Simulation summary

With DFT (r2SCAN), we obtain for W at the coincidence interface of Cu(111) with Si-terminated 3C-SiC(111) (most stable site, one solute atom per 0.72 nm², matched at 13:9 surface cells, rotated by 13.9°, SiC strained by -1.4% and -1.4%) (remark: an idealized interface, with no sites tried inside the SiC) a smallest W-C spacing around the W solute of 2.48 Å, a smallest W-Cu spacing around the W solute of 2.55 Å, a smallest W-Si spacing around the W solute of 2.59 Å, a net Bader charge of the W solute of 0.53 e, a μ_Hirshfeld(W solute) of 0.00 μB and a V_Voronoi of the W solute of 12.7 Å^3.